r²SCAN with HSE06 band edges gives a magnesium dopant on a dysprosium site in Dy2OS2 (P21/c) (atomic position 4e: 0.08, 0.14, 0.32) (remark: further charges may be stable; 4f levels left out) a (0/-) thermodynamic transition level above the valence band edge of 0.36 eV and a (0/-) thermodynamic transition level below the conduction band edge of 3.18 eV.